Task: estimate the r2SCAN+U result for MgZr5V4F30 (R-3) (remark: the magnetic order is undecided).
Answer: magnetic moment per atom 0.00 μB per atom

Task: estimate the r2SCAN result for CsCrCoP2 (I-4m2) (remark: the magnetic order is undecided).
Answer: magnetic moment per atom 0.00 μB per atom

Q: What does PBE give for SrAuIn (Pnma)?
A: The magnetic moment per atom is 0.00 μB per atom.

Q: What does r2SCAN give for TiNiBe (Pnma)?
A: The magnetic moment per atom is 0.00 μB per atom.